First-principles data

With r2SCAN+rVV10 with HSE06 band edges, we obtain for Fm-3m SrS(100) grown on I4/mmm Ba2ZrS4(001) a valence offset (film less substrate) of -0.404 eV and a conduction offset (film less substrate) of 1.65 eV.
With r2SCAN+rVV10 with HSE06 band edges, we obtain for Fm-3m K2S(110) grown on P3_221 SiO2(10-10) a valence offset (film less substrate) of 3.47 eV and a conduction offset (film less substrate) of -1.04 eV.